RPBE//r²SCAN+rVV10 run on H-terminated Ge(001)-(2×1), neutral Te atom on Ge's site, periodic surface cell, 1.28 nm² (remark: r2SCAN+rVV10 missed its lab check; includes a rearrangement of the surface) finished: E_seg(9→3), site below a dimer row, negative = favourable = -0.83 eV